Computed values

We ran r2SCAN+rVV10 on Y8C6I9 [C2/m, monoclinic] and found that its signed spin polarisation of the current (majority +, minority −) is 0.0 %, its v_F (rms) is 2.78 10⁵ m/s, its smallest principal plasma frequency is 0.25 eV, its ρλ is 143.0 10⁻¹⁶ Ω m², its resistivity–mean free path product along the most favorable axis is 52.4 10⁻¹⁶ Ω m² and its largest intraband plasma frequency is 1.75 eV.
We ran r2SCAN on the cesium cadmium arsenide Cs2Cd6As5 [Imm2, orthorhombic] and found that its signed spin polarisation of the current (majority +, minority −) is 0.0 %, its smallest principal plasma frequency is 0.17 eV, its maximum plasma frequency over all directions is 4.01 eV, its ρλ is 56.1 10⁻¹⁶ Ω m², its resistivity–mean free path product along the most favorable axis is 20.9 10⁻¹⁶ Ω m² and its v_F (rms) is 5.75 10⁵ m/s.
We ran r2SCAN+rVV10 on Na2CaHg [P4mm] and found that its signed spin polarisation of the current (majority +, minority −) is 0.0 %.
When rock-salt LaO [Fm-3m] is calculated with r2SCAN, the signed spin polarisation of the current (majority +, minority −) is 0.0 %, the smallest principal plasma frequency is 6.75 eV, the maximum plasma frequency over all directions is 6.75 eV, the ρλ is 8.8 10⁻¹⁶ Ω m², the resistivity–mean free path product along the most favorable axis is 8.8 10⁻¹⁶ Ω m² and the resistivity times electron mean free path along the axis where the product is largest is 8.8 10⁻¹⁶ Ω m².
We ran PBE on the yttrium scandium ruthenium telluride Y3Sc3RuTe2 [P-62m, hexagonal] and found that its signed spin polarisation of the current (majority +, minority −) is 0.0 % and its anisotropy ratio of the plasma frequency (max/min) is 1.08.
When Ta2NSe2 [P-3m1, trigonal] is calculated with r2SCAN, the signed spin polarisation of the current (majority +, minority −) is 0.0 %, the smallest principal plasma frequency is 0.76 eV, the maximum plasma frequency over all directions is 4.74 eV, the ρλ is 19.5 10⁻¹⁶ Ω m², the resistivity–mean free path product along the most favorable axis is 13.2 10⁻¹⁶ Ω m² and the resistivity times electron mean free path along the axis where the product is largest is 443.5 10⁻¹⁶ Ω m².
When the ruthenium aluminum silicide Ru4AlSi3 [R3, rhombohedral] is calculated with r2SCAN, the signed spin polarisation of the current (majority +, minority −) is 0.0 %, the smallest principal plasma frequency is 2.51 eV, the maximum plasma frequency over all directions is 2.55 eV, the ρλ is 26.1 10⁻¹⁶ Ω m², the resistivity–mean free path product along the most favorable axis is 25.9 10⁻¹⁶ Ω m² and the resistivity times electron mean free path along the axis where the product is largest is 26.4 10⁻¹⁶ Ω m².
We ran r2SCAN+rVV10 on Hf3Ni3Ga [Cmcm] and found that its signed spin polarisation of the current (majority +, minority −) is 0.0 %, its v_F (rms) is 2.76 10⁵ m/s, its smallest principal plasma frequency is 2.51 eV, its ρλ is 11.8 10⁻¹⁶ Ω m², its resistivity–mean free path product along the most favorable axis is 6.8 10⁻¹⁶ Ω m² and its resistivity times electron mean free path along the axis where the product is largest is 20.3 10⁻¹⁶ Ω m².
When Zr4ONCl4 [P-3m1, trigonal] is calculated with r2SCAN, the signed spin polarisation of the current (majority +, minority −) is 0.0 %, the smallest principal plasma frequency is 0.10 eV, the maximum plasma frequency over all directions is 4.41 eV, the ρλ is 21.0 10⁻¹⁶ Ω m², the resistivity–mean free path product along the most favorable axis is 14.0 10⁻¹⁶ Ω m² and the v_F (rms) is 4.93 10⁵ m/s.
We ran r2SCAN on intermetallic Li2PtGa [F-43m, cubic] and found that its signed spin polarisation of the current (majority +, minority −) is 0.0 %, its smallest principal plasma frequency is 7.58 eV, its maximum plasma frequency over all directions is 7.58 eV, its ρλ is 8.6 10⁻¹⁶ Ω m², its resistivity–mean free path product along the most favorable axis is 8.6 10⁻¹⁶ Ω m² and its resistivity times electron mean free path along the axis where the product is largest is 8.6 10⁻¹⁶ Ω m².
When the calcium lanthanum germanide Ca2La3Ge3 [P63/mcm, hexagonal] is calculated with r2SCAN, the signed spin polarisation of the current (majority +, minority −) is 36 %, the smallest principal plasma frequency is 1.17 eV, the maximum plasma frequency over all directions is 1.36 eV, the ρλ is 119.8 10⁻¹⁶ Ω m², the resistivity–mean free path product along the most favorable axis is 117.5 10⁻¹⁶ Ω m² and the resistivity times electron mean free path along the axis where the product is largest is 121.0 10⁻¹⁶ Ω m².
When the lanthanum ruthenium hydride LaRuH4 [Cmcm, orthorhombic] is calculated with r2SCAN+rVV10, the signed spin polarisation of the current (majority +, minority −) is 0.0 %, the v_F (rms) is 4.40 10⁵ m/s, the smallest principal plasma frequency is 1.11 eV, the ρλ is 24.7 10⁻¹⁶ Ω m², the resistivity–mean free path product along the most favorable axis is 10.7 10⁻¹⁶ Ω m² and the resistivity times electron mean free path along the axis where the product is largest is 105.6 10⁻¹⁶ Ω m².
We ran r2SCAN on E-phase TiNiSi and found that its signed spin polarisation of the current (majority +, minority −) is 0.0 %, its smallest principal plasma frequency is 0.86 eV, its maximum plasma frequency over all directions is 1.22 eV, its ρλ is 112.7 10⁻¹⁶ Ω m², its resistivity–mean free path product along the most favorable axis is 81.8 10⁻¹⁶ Ω m² and its resistivity times electron mean free path along the axis where the product is largest is 144.0 10⁻¹⁶ Ω m².
When CrB-type HfAl [Cmcm] is calculated with r2SCAN+rVV10, the signed spin polarisation of the current (majority +, minority −) is 0.0 %, the v_F (rms) is 5.68 10⁵ m/s, the smallest principal plasma frequency is 3.49 eV, the ρλ is 12.8 10⁻¹⁶ Ω m², the resistivity–mean free path product along the most favorable axis is 7.1 10⁻¹⁶ Ω m² and the resistivity times electron mean free path along the axis where the product is largest is 21.9 10⁻¹⁶ Ω m².
When the lithium tungsten oxide LiW3O9 [P-3m1, trigonal] is calculated with r2SCAN, the signed spin polarisation of the current (majority +, minority −) is 0.0 %, the smallest principal plasma frequency is 4.13 eV, the maximum plasma frequency over all directions is 4.14 eV, the ρλ is 23.0 10⁻¹⁶ Ω m², the resistivity–mean free path product along the most favorable axis is 22.9 10⁻¹⁶ Ω m² and the resistivity times electron mean free path along the axis where the product is largest is 23.2 10⁻¹⁶ Ω m².
When the calcium protactinium phosphide CaPaP2 [Fd-3m, cubic] is calculated with r2SCAN, the signed spin polarisation of the current (majority +, minority −) is -47 %, the smallest principal plasma frequency is 2.06 eV, the maximum plasma frequency over all directions is 2.06 eV, the ρλ is 33.3 10⁻¹⁶ Ω m², the resistivity–mean free path product along the most favorable axis is 33.3 10⁻¹⁶ Ω m² and the resistivity times electron mean free path along the axis where the product is largest is 33.3 10⁻¹⁶ Ω m².
When delta-TaN [Fm-3m, cubic] is calculated with r2SCAN, the signed spin polarisation of the current (majority +, minority −) is 0.0 %.
When intermetallic ZrNiAl [P-62m, hexagonal] is calculated with r2SCAN+rVV10, the signed spin polarisation of the current (majority +, minority −) is 0.0 %, the v_F (rms) is 3.96 10⁵ m/s, the smallest principal plasma frequency is 1.13 eV, the ρλ is 24.6 10⁻¹⁶ Ω m², the resistivity–mean free path product along the most favorable axis is 9.4 10⁻¹⁶ Ω m² and the resistivity times electron mean free path along the axis where the product is largest is 130.6 10⁻¹⁶ Ω m².
We ran r2SCAN on the lithium palladium hydride Li2PdH2 [I4/mmm, tetragonal] and found that its signed spin polarisation of the current (majority +, minority −) is 0.0 %.
When the lanthanum rhodium cadmium oxide La2Rh3Cd4O2 [I4/mmm, tetragonal] is calculated with r2SCAN, the signed spin polarisation of the current (majority +, minority −) is 0.0 %, the smallest principal plasma frequency is 1.12 eV, the maximum plasma frequency over all directions is 2.88 eV, the ρλ is 29.0 10⁻¹⁶ Ω m², the resistivity–mean free path product along the most favorable axis is 21.2 10⁻¹⁶ Ω m² and the resistivity times electron mean free path along the axis where the product is largest is 108.0 10⁻¹⁶ Ω m².
When the neodymium platinum oxide NdPt2O4 [P42/mmc, tetragonal] is calculated with r2SCAN+rVV10, the signed spin polarisation of the current (majority +, minority −) is 0.0 %, the v_F (rms) is 4.05 10⁵ m/s, the smallest principal plasma frequency is 0.89 eV, the ρλ is 27.0 10⁻¹⁶ Ω m², the resistivity–mean free path product along the most favorable axis is 20.0 10⁻¹⁶ Ω m² and the resistivity times electron mean free path along the axis where the product is largest is 89.0 10⁻¹⁶ Ω m².
When intermetallic YZn5 [P6/mmm, hexagonal] is calculated with r2SCAN+rVV10, the signed spin polarisation of the current (majority +, minority −) is 0.0 %, the v_F (rms) is 7.78 10⁵ m/s, the smallest principal plasma frequency is 5.02 eV, the ρλ is 14.4 10⁻¹⁶ Ω m², the resistivity–mean free path product along the most favorable axis is 13.1 10⁻¹⁶ Ω m² and the resistivity times electron mean free path along the axis where the product is largest is 15.2 10⁻¹⁶ Ω m².
We ran r2SCAN on intermetallic CuAl8 [I4/mmm, tetragonal] and found that its signed spin polarisation of the current (majority +, minority −) is 0.0 %, its smallest principal plasma frequency is 8.76 eV, its maximum plasma frequency over all directions is 10.07 eV, its ρλ is 7.0 10⁻¹⁶ Ω m², its resistivity scaling figure of merit ρλ (best axis) is 6.6 10⁻¹⁶ Ω m² and its resistivity times electron mean free path along the axis where the product is largest is 7.9 10⁻¹⁶ Ω m².
We ran r2SCAN on the lanthanum palladium silicide LaPd2Si [Pnma, orthorhombic] and found that its signed spin polarisation of the current (majority +, minority −) is 0.0 %, its smallest principal plasma frequency is 1.60 eV, its maximum plasma frequency over all directions is 2.58 eV, its ρλ is 31.5 10⁻¹⁶ Ω m², its resistivity–mean free path product along the most favorable axis is 25.2 10⁻¹⁶ Ω m² and its resistivity times electron mean free path along the axis where the product is largest is 62.2 10⁻¹⁶ Ω m².
When CrB-type NbB is calculated with r2SCAN+rVV10, the signed spin polarisation of the current (majority +, minority −) is 0.0 %, the v_F (rms) is 6.87 10⁵ m/s, the smallest principal plasma frequency is 4.22 eV, the ρλ is 14.3 10⁻¹⁶ Ω m², the resistivity–mean free path product along the most favorable axis is 12.6 10⁻¹⁶ Ω m² and the resistivity times electron mean free path along the axis where the product is largest is 19.0 10⁻¹⁶ Ω m².
We ran r2SCAN on Nb4NiGa [P4/mcc] and found that its signed spin polarisation of the current (majority +, minority −) is 0.0 %, its smallest principal plasma frequency is 2.18 eV, its maximum plasma frequency over all directions is 2.89 eV, its ρλ is 20.5 10⁻¹⁶ Ω m², its resistivity–mean free path product along the most favorable axis is 15.8 10⁻¹⁶ Ω m² and its resistivity times electron mean free path along the axis where the product is largest is 24.1 10⁻¹⁶ Ω m².
When Pt4SbTe3 [Pm, monoclinic] is calculated with r2SCAN+rVV10, the signed spin polarisation of the current (majority +, minority −) is 0.0 %, the v_F (rms) is 7.49 10⁵ m/s, the smallest principal plasma frequency is 4.46 eV, the ρλ is 13.6 10⁻¹⁶ Ω m², the resistivity–mean free path product along the most favorable axis is 10.2 10⁻¹⁶ Ω m² and the resistivity times electron mean free path along the axis where the product is largest is 17.9 10⁻¹⁶ Ω m².
When Ni3InSnS2 [R-3m] is calculated with r2SCAN, the signed spin polarisation of the current (majority +, minority −) is 0.0 %.
When the lutetium tin carbide Lu2SnC [P63/mmc, hexagonal] is calculated with r2SCAN+rVV10, the signed spin polarisation of the current (majority +, minority −) is 0.0 %, the v_F (rms) is 7.41 10⁵ m/s, the smallest principal plasma frequency is 1.29 eV, the ρλ is 21.4 10⁻¹⁶ Ω m², the resistivity–mean free path product along the most favorable axis is 14.9 10⁻¹⁶ Ω m² and the resistivity times electron mean free path along the axis where the product is largest is 175.9 10⁻¹⁶ Ω m².
When Ir2PtBe4 [I4/mmm] is calculated with r2SCAN+rVV10, the signed spin polarisation of the current (majority +, minority −) is 0.0 %, the v_F (rms) is 8.05 10⁵ m/s, the smallest principal plasma frequency is 3.11 eV, the ρλ is 11.1 10⁻¹⁶ Ω m², the resistivity–mean free path product along the most favorable axis is 8.1 10⁻¹⁶ Ω m² and the resistivity times electron mean free path along the axis where the product is largest is 42.0 10⁻¹⁶ Ω m².
We ran r2SCAN on YZn3 [Pnma] and found that its signed spin polarisation of the current (majority +, minority −) is 0.0 %, its smallest principal plasma frequency is 3.19 eV, its maximum plasma frequency over all directions is 4.23 eV, its ρλ is 17.7 10⁻¹⁶ Ω m², its resistivity–mean free path product along the most favorable axis is 14.0 10⁻¹⁶ Ω m² and its resistivity times electron mean free path along the axis where the product is largest is 25.2 10⁻¹⁶ Ω m².
We ran r2SCAN+rVV10 on NdOs4B4 [P42/n] and found that its signed spin polarisation of the current (majority +, minority −) is 0.0 %, its v_F (rms) is 1.65 10⁵ m/s, its smallest principal plasma frequency is 2.02 eV, its ρλ is 21.0 10⁻¹⁶ Ω m², its resistivity–mean free path product along the most favorable axis is 19.2 10⁻¹⁶ Ω m² and its resistivity times electron mean free path along the axis where the product is largest is 22.0 10⁻¹⁶ Ω m².